First-principles data

Calculations on interstitial hydrogen near the interface of an Al₂O₃ layer on In-terminated InP(001) (6.1 Å into the InP from interface 2, the lower cation-terminated (001) face of InP against Al2O3, bonded to 1 P at charge +1, bonded to 1 In at charge -1) with HISS (remark: one site in one model; a metastable level in HSE06; its depth differs with its charge; the same calculation in HSE06 missed its lab check) yield an ε(0/-1) − E_VBM, InP of 1.26 eV.